Calculated properties

* Al4PAs2Sb (P3m1): DFT-PBE frequency of the lowest Γ-point optical mode (negative values denote imaginary frequencies) 47.19 cm^-1
* alpha-CdIn2Se4, ε = -3.6% along [100], all other strain components zero: DFT-PBEsol frequency of the lowest Γ-point optical mode (negative values denote imaginary frequencies) 47.82 cm^-1
* HfNb3Si4 (Pm, #6): PET-OMat-S (machine-learned potential) frequency of the lowest Γ-point optical mode (negative values denote imaginary frequencies) 132.6 cm^-1
* PbLaAlO4 (I4mm, #107): DFT-PBEsol frequency of the lowest Γ-point optical mode (negative values denote imaginary frequencies) 62.16 cm^-1, mean electronic dielectric constant ε∞ 5.986, polarization-averaged long-wavelength refractive index 2.447, birefringence Δn (ne − no) -0.093
* Ga3PAs2 (Imm2), -1.5% uniaxial strain along [001]: GFN1-xTB (tight binding) frequency of the lowest Γ-point optical mode (negative values denote imaginary frequencies) 64.67 cm^-1
* cuprite (Cu2O), -3% axial strain in the [111] direction: DFT-PBEsol frequency of the lowest Γ-point optical mode (negative values denote imaginary frequencies) 58.96 cm^-1
* ZrNbNO3 (P2_1, #4): MACE-MPA-0 (machine-learned potential) frequency of the lowest Γ-point optical mode (negative values denote imaginary frequencies) 116.3 cm^-1
* B2 PdAl (Pm-3m), -1% biaxial strain in the (110) plane: DFT-PBEsol frequency of the lowest Γ-point optical mode (negative values denote imaginary frequencies) 234.4 cm^-1
* ordered In0.5Ga0.5N (P3m1, #156), biaxially strained by +1% in the (0001) plane: DFT-PBEsol frequency of the lowest Γ-point optical mode (negative values denote imaginary frequencies) 106.3 cm^-1
* MoVC (P3m1, #156): PET-OMat-S (machine-learned potential) frequency of the lowest Γ-point optical mode (negative values denote imaginary frequencies) 199.2 cm^-1
* Nb5Al2C3 (R-3m, #166): PET-OMAD-S (machine-learned potential) frequency of the lowest Γ-point optical mode (negative values denote imaginary frequencies) 70.84 cm^-1
* KLiTa2O6 (Amm2): SevenNet-0 (machine-learned potential) frequency of the lowest Γ-point optical mode (negative values denote imaginary frequencies) -181.4 cm^-1
* ZrV3Si4 (Pmm2): PET-OMat-S (machine-learned potential) (remark: doubtful: it relaxed to a cell whose proportions differ from the given one's by over 8%) frequency of the lowest Γ-point optical mode (negative values denote imaginary frequencies) 61.23 cm^-1
* CrCl3, 2D form, +1.5% in-plane biaxial strain: SevenNet-l3i5 (machine-learned potential) frequency of the lowest Γ-point optical mode (negative values denote imaginary frequencies) 107.7 cm^-1
* ordered Hf0.75Zr0.25N (I4/mmm, #139): PET-OMat-S (machine-learned potential) frequency of the lowest Γ-point optical mode (negative values denote imaginary frequencies) 99.02 cm^-1
* ZrMoS4 (P-6m2, #187): GFN1-xTB (tight binding) (remark: doubtful: it relaxed to a cell whose proportions differ from the given one's by over 8%) frequency of the lowest Γ-point optical mode (negative values denote imaginary frequencies) 25.15 cm^-1